Simulation summary

reaction Mo((CH$_3$)$_3$CN)2(N(CH$_3$)$_2$)2* → Mo((CH$_3$)$_3$CN)(N(CH$_3$)$_2$)2* + (CH$_3$)$_3$CN* on Mo(110) precovered with 9.1 CO per nm², supercell area of 1.75 nm² / optB88-vdW//rev-vdW-DF2 (remark: the same calculation in rev-vdW-DF2 missed its lab check on clean surfaces' barriers; the barrier may be far too high, as the path may not begin at the reactant's lowest pose; the layer rearranges into a higher form than its reference, and a lower one may exist; only an estimate, as no saddle converged) / activation barrier from the adsorbed reactant 3.44 eV / energy of the transition state relative to the gas-phase reactant 2.01 eV
Al1 Ru1 [Pm$\bar{3}$m], randomly distributed Ar_Ru substitutional defects, concentration 6% on the ruthenium sublattice, 2.8 per 100 sites overall, frozen ions, orientationally averaged / PBEsol + Kubo-Greenwood / residual resistivity 44.0 μΩ cm / residual resistivity per defect concentration 16 μΩ cm per % of sites
In-Ga-O in the amorphous phase (In:Ga at. ratio 2:1), O atom (bonded to 2 In and 1 Ga; 2.86 Å from the defect) at interstitial H (charge +1; as a hydroxyl; nearest metals Ga at 2.2 Å, Ga at 2.5 Å, In at 2.7 Å, In at 2.8 Å and Ga at 2.8 Å) / HSE06 on r²SCAN geometries (remark: such values missed their lab check; a learned potential made the glass) / quadrupole coupling C_Q of ¹⁷O 3.58 MHz
aqueous cleavage of the Ti-N bond of Ti(OOH)(OH)2-NHTi(OH)3 (a cluster model of titanium nitride in peroxide) by OH⁻, 3 extra explicit H2O, [etchant] = 1 M, hydrolysis pathway / ωB97M-V/SMD//B3LYP-D4 (remark: this method missed its lab check; the metal has fewer neighbors than in many solids, so may react far more easily than its film; the metal may hold too few waters; ωB97M-V's barriers on metals are below measured ones; forms with a further bridge, which can be much lower, were left out) / Gibbs energy barrier at 25 °C (largest rise from the reactants or any minimum reached first) 23.9 kJ/mol / log10 of the Eyring rate per bond in s⁻¹ (25 °C, 1 mol/L of etchant) 8.6
Ru [P63/mmc], Cu-H pair (Cu on Ru's site and interstitial H), 96-site supercell / PBEsol on rescaled r²SCAN geometries (remark: not checked against measurements; only an order of magnitude, with no vibrational entropy) / log10 of the equilibrium pairing constant (the pairs' concentration over the product of the lone atoms', all per host atom, in dilute solution at 100 °C) 1.8 / log10 of the equilibrium pairing constant (the pairs' concentration over the product of the lone atoms', all per host atom, in dilute solution at 400 °C) 1.5
vacant O site near the interface of SiO$_2$ on the (001) surface of Si$_{0.75}$Ge$_{0.25}$ strained to Si, 2.0 Å into the amorphous SiO2 from interface 1, total charge 0, reaction: Si-Si + HF → Si-F + H-Si / r²SCAN + harmonic transition-state theory (remark: one path at one site in one model; may include a change elsewhere in the stack; only H's modes are counted; no tunnelling; not checked against measurements) / kinetic isotope effect on the forward rate, hydrogen over deuterium (at 125 °C) 4.2 / kinetic isotope effect on the forward rate, hydrogen over deuterium (at 400 °C) 2.5 / kinetic isotope effect on the reverse rate, hydrogen over deuterium (at 125 °C) 2.4 / kinetic isotope effect on the reverse rate, hydrogen over deuterium (at 400 °C) 1.8
O vacancy plus H close to the interface between monoclinic-phase HfO$_2$(001) and amorphous SiO$_2$, d = 2.5 Å from interface 1 into m-HfO$_2$ / HSE06 (remark: one site in one model; the passivant doesn't stay bonded at the defect; its depth differs with its charge; not checked against measurements) / binding energy (positive if bound) relative to a free H atom (charge +2 before and after) 2.14 eV / binding energy (positive if bound) relative to a free H atom (Fermi level at the VBM of monoclinic HfO2) 5.43 eV
Si–Ge bond cleavage in Si(OH)$_2$F-GeH$_3$ (a cluster model of SiGe) by HF in aqueous solution, 1 M etchant, 3 more waters treated explicitly, associative channel / r²SCAN-D4/SMD//B3LYP-D4 (remark: this method missed its lab check; the change with temperature is unreliable; ωB97M-V's barriers for Ge and SiGe are far above those from measured etch rates) / log10 of the Eyring rate per bond in s⁻¹ (80 °C, 1 mol/L of etchant) 3.3
reconstructed clean β-Si$_3$N$_4$(0001), one impact of a neutral 5 eV H atom, incidence along the surface normal, lateral distance 1.78 Å to the N atom 0.8 Å below the top and 0.46 Å to the Si atom 1.9 Å below the top, slab temperature 0 K, at peak projectile force / r2SCAN (remark: not checked against measurements; one trajectory, not a mean) / potential energy (relative to the slab at rest and the projectile far away) 4.15 eV
hydroxylated monoclinic HfO2(-111), with 2.3 terminal OH and 2.3 bridging OH per nm², band of the O-H stretch of OH bonded to Hf (one mode per cell) at the reacting site before the step O-H* + TaCl5 → O-TaCl4* + HCl, 1.3 nm² cell / rev-vdW-DF2 (remark: such values missed their lab check in r2SCAN+rVV10) / harmonic wavenumber 3684 cm-1
a-InGaZnO (In:Ga:Zn = 1:1:4), O atom (of those within 4 Å) whose 1s level changes most at an O vacancy holding one H (charge -1; with two electrons trapped on metals) / LAK on r²SCAN geometries (remark: such values missed their lab check; a learned potential made the glass; most sites may ionize in a larger cell; some sites include a lasting rearrangement of the glass; most sites are probably less stable than at charge +1) / size of the quadrupole coupling C_Q of ¹⁷O (mean over 22 sites) 3.01 MHz / size of the quadrupole coupling C_Q of ¹⁷O (lowest of 22 sites) 1.06 MHz / size of the quadrupole coupling C_Q of ¹⁷O (highest of 22 sites) 4.73 MHz / scatter (1σ) of the size of the quadrupole coupling C_Q of ¹⁷O (over 22 sites) 1.04 MHz / size of the quadrupole coupling C_Q of ¹⁷O (mean over the 3 sites where it's bonded to 1 In, 1 Ga and 2 Zn) 2.48 MHz / size of the quadrupole coupling C_Q of ¹⁷O (mean over the 4 sites where it's bonded to 1 In and 3 Zn) 2.36 MHz
cubic diamond (C), substitutional Se dopant ($\mathrm{Se_{C}}$), charge -1, spin 1/2, about Cs symmetry, nucleus: Se with 4 C at 1.84 to 1.87 Å, part of the defect and with the most spin / HSE06 (remark: this charge is never the stable one; probably depends on the cell's size; the isotropic part lacks core polarization; in a test radical the isotropic part was over 25% off the all-electron value) / principal ⁷⁷Se hyperfine value (smallest in size) -113 MHz / principal ⁷⁷Se hyperfine value (middle in size) -128 MHz / principal ⁷⁷Se hyperfine value (largest in size) 273 MHz
C1 Ta1 [Fm$\bar{3}$m], Sn diffusing by the vacancy mechanism, Ta sublattice, paired with V_Ta, rich limits at the elemental references or the onset of spontaneous vacancy formation, other compounds not considered / r2SCAN (remark: this method missed its lab check; diffusion in real samples may be far faster) / activation energy of diffusion with equilibrium vacancies (Ta-rich) 7.70 eV / activation energy of diffusion with equilibrium vacancies (C-rich) 7.07 eV
tetragonal (P42/nmc) Hf0.5Zr0.5O2 with Be on 3.12% of the cation sites and compensating vacancies on 1.56% of the O sites, clamped to the polar phase's (001) plane at 0% biaxial strain, in its own lowest orientation, one quasi-random Zr16Hf15BeO63 cell / r²SCAN+rVV10 (remark: the tetragonal cell is distorted, and is tetragonal only on average) / mean Bader charge of Be 1.76 e
hexagonal La2O3 [P-3m1], vanadium (V, which isn't a vacancy) on La's site, charge 0, spin 1, about C3v symmetry, nucleus: La with 7 O at 2.36 to 2.75 Å, 3.93 Å from the atom with the most spin, mean of 6 alike / r²SCAN on HSE06 geometries (remark: hardly checked against measurements for such a metal; the isotropic part lacks core polarization) / isotropic ¹³⁹La hyperfine coupling a -2.66 MHz / axial ¹³⁹La hyperfine coupling b (A∥ = a + 2b) -0.24 MHz
amorphous Ga-Zn oxide (Ga:Zn = 2:1), Ga atom (bonded to 4 O at 1.78 to 1.87 Å), defect-free, quenched sample 8 / HSE06 on r²SCAN geometries (remark: such values missed their lab check; a learned potential made the glass) / quadrupole coupling C_Q of ⁷¹Ga 15.0 MHz
O vacancy with added H and F near the interface of SiO2 on the polar faces of 4H-SiC, d = 0.9 Å into a-SiO$_2$ from interface 1, 4H-SiC(0001) Si face / a-SiO$_2$ / TASK (remark: one site in one model; a metastable level in HSE06; the same calculation in HSE06 missed its lab check) / transition level above valence band of 4H-SiC (+2/+1) 2.05 eV
alpha-quartz SiO2 [P3221], Os on Si's site, charge +2, spin 1, about C2 symmetry, nucleus: O with 2 Si at 1.58 to 1.62 Å, 3.95 Å from the atom with the most spin, mean of 2 alike / r²SCAN on HSE06 geometries (remark: the ground state is unsure) / quadrupole coupling eQVzz/h of ¹⁷O -5.23 MHz / net spin on the atom (in its Voronoi cell) 0.007 electrons
bare tetragonal SrTiO3(001), SrO-ended, ordered monolayer of the carboxylic acid C9H18O2 (R-COOH → RCOO* + H*, R = octyl, H* on a surface anion), areal density 4.95 nm⁻², 3-molecule supercell / rev-vdW-DF2 (remark: this kind of calculation missed its lab check; such changes were mostly too negative) / change in work function on coating (the step in the vacuum level, with no band bending) 1.98 eV
bare CoSi2(111), ending in a Si-Co-Si trilayer, ordered monolayer of the phosphonic acid C12H27O3P (R-PO(OH)2 → RPO3H* + ½ H2, R = dodecyl), areal density 4.1 nm⁻², 2-molecule supercell / BEEF-vdW on rev-vdW-DF2 geometries (remark: not checked against measurements; a proton has passed between the heads, so the equation gives their average form; includes a rearrangement of the surface) / reaction energy per molecule (from the uncoated surface and the gas, negative if favourable) -2.47 eV
short-circuited W(110)/Hf$_{0.5}$Zr$_{0.5}$O$_2$(001)/W(110) capacitor with a polar Pca2_1 film, 8 cation planes thick, ordered alloy, bcc W strained to fit the film, abrupt single-domain model, polarization counted from cubic fluorite, with Mg in place of all the outermost cations and 1 O removed for each outermost cation at its top interface, polarized toward the top interface, at the interface that the polarization points toward / r²SCAN+rVV10 (remark: not checked against measurements; the film became distorted at an interface; the film reconstructed here) / distance from the film's outermost cations to the electrode's first plane 2.80 Å / buckling of the electrode's first plane 0.12 Å / Bader charge of the nearer half of the electrode -3.00 e/nm²
C1 Nb1 [Fm$\bar{3}$m], Mg-on-Nb substitution ($\mathrm{Mg_{Nb}}$) / r2SCAN / Bader charge of Mg 1.70 e / magnetic moment of Mg 0 μB / relaxation volume -0.4 Å³ / shortest Mg-C distance 2.26 Å
cubic Y$_2$O$_3$, O–H complex ($\mathrm{O_{i}}$–$\mathrm{H_{i}}$), charge 0, spin 1/2, about C1 symmetry, nucleus: O with 4 Y at 2.25 to 2.30 Å, 2.77 Å from the atom with the most spin / DD-PBE0 on HSE06 geometries (remark: this charge is never the stable one) / isotropic ¹⁷O hyperfine coupling a -6.94 MHz / axial ¹⁷O hyperfine coupling b (A∥ = a + 2b) -5.46 MHz / quadrupole coupling eQVzz/h of ¹⁷O -0.82 MHz / net spin on the atom (in its Voronoi cell) 0.030 electrons
hydroxylated β-Ga2O3(010), with 5.8 terminal OH and 5.8 bridging OH per nm², C atom (in C11H25HfN3; bonded to 3 H and N; C-N 1.45 Å; one of 5 alike) of reacted HfCp(NMe2)3 (turned into C11H25HfN3 (with H2 from the slab, on O)), coverage 0.73 per nm² / r²SCAN+rVV10 (remark: other products may be lower) / shortest bond length C-H 1.10 Å / longest bond length C-H 1.11 Å / height above the adsorbate-free surface's top heavy atom 2.9 Å
a-InGaZnO (In:Ga:Zn = 2:3:1), O atom (bonded to 2 In and 1 Ga at 1.81 to 2.10 Å), melt-quench model no. 3, without defects / r2SCAN (remark: such values missed their lab check; a learned potential made the glass) / quadrupole coupling C_Q of ¹⁷O 5.64 MHz / field-gradient asymmetry η 0.71
clean Co(0001) single-crystal surface, ordered monolayer of the sulfonic acid C10H5F17O3S (R-SO3H → RSO3* + ½ H2, R = 1H,1H,2H,2H-perfluorodecyl) / r²SCAN+rVV10 on rev-vdW-DF2 geometries (remark: not checked against measurements; a small difference, which magnifies errors) / reaction energy per added molecule (on going from 2.72 to 3.17 per nm², negative if favourable) -2.7 eV / reaction energy per added molecule (on going from 3.17 to 3.81 per nm², negative if favourable) -2.9 eV
bare TiN (100) substrate, N atom (bonded to 2 C and Hf, and to Ti of the surface; one of 3 alike) of intact adsorbed Hf(NEtMe)4, 0.56 nm⁻² coverage / r²SCAN ΔSCF on r²SCAN+rVV10 geometries (remark: its lab check passed, but had no case like this; the hole is probably overscreened in this small cell) / core-level N 1s binding energy (from the Fermi level, calibrated to one measured line) 399.18 eV / core-level N 1s binding-energy shift (relative to the substrate's own line) 1.96 eV / final-state (screening) part of the N 1s shift (relative to the substrate's own line) 1.17 eV
reaction Ir(MeCp)(cod)* → Ir(MeCp)* + cod* on Ir(211) precovered with 5.5 H per nm², 1.82 nm² cell, cod: 1,5-cyclooctadiene / harmonic transition-state theory on rev-vdW-DF2 (remark: this method missed its lab check on clean surfaces' barriers; the barrier may be far too high, as the path may not begin at the reactant's lowest pose; a lower path may have been missed; any barrier to entering the layer is left out; may be too fast, as any rise to the separated fragments isn't counted) / log10 of the reaction probability per collision from the gas (300 °C, if the layer doesn't block it) 0.0
reaction Si2H6* + Cl* → SiH3SiH2* + HCl* on Ru/Si-terminated CsCl-type RuSi(110) precovered with 7.2 Cl per nm², supercell area of 0.97 nm² / rev-vdW-DF2 (remark: this method missed its lab check on clean surfaces' barriers; an adsorbed state may be short-lived; the surface itself rearranges; an adsorbate has partly split; the barrier may be far too high, as the path may not begin at the reactant's lowest pose; the layer rearranges into a higher form than its reference, and a lower one may exist) / reverse activation barrier from the separately adsorbed products 0.97 eV
the reaction 7/2 [AlCl3]2(g) + ZrF4(g) + 21/2 H2(g) → ZrAl3(s) + 4 AlF(g) + 21 HCl(g) / rev-vdW-DF2 (remark: this method missed its lab check, putting depositions too far uphill) / electronic reaction energy 30.06 eV / reaction free energy with each gas at 1 bar (200 °C) 22.61 eV / reaction free energy with each gas at 1 bar (300 °C) 21.10 eV / reaction free energy with each gas at 1 bar (400 °C) 19.62 eV
low-density a-InGaZnO$_4$ (ρ = 4.75 g/cm³), Ga atom (bonded to 4 O; 3.30 Å from the defect) at an O vacancy (charge +2; the missing O was bonded to 2 Ga and 2 Zn; nearest metals Ga at 1.7 Å, Zn at 2.1 Å, Ga at 2.5 Å, Zn at 2.7 Å and Ga at 3.1 Å) / LAK on r²SCAN geometries (remark: such values missed their lab check; a learned potential made the glass; includes a lasting rearrangement of the glass) / quadrupole coupling C_Q of ⁷¹Ga 26.2 MHz
niobium at the coincidence-lattice interface of copper (111) with the nitrogen-terminated (0001) face of WC-type TaN, areal solute density 1/0.66 nm⁻², commensurate 4:3 surface cells, θ = 30°, ε(TaN) = -0.6%, -0.6% / PBEsol (remark: the same calculation in r2SCAN missed its lab check; an idealized interface, with no sites tried inside the TaN; may depend strongly on the coverage; the two sides sheared, so it depends on the coverage; the fracture surfaces are metastable) / Rice-Wang change in the work of separation per solute atom (negative if embrittling) (solute on the TaN fracture surface) -0.79 eV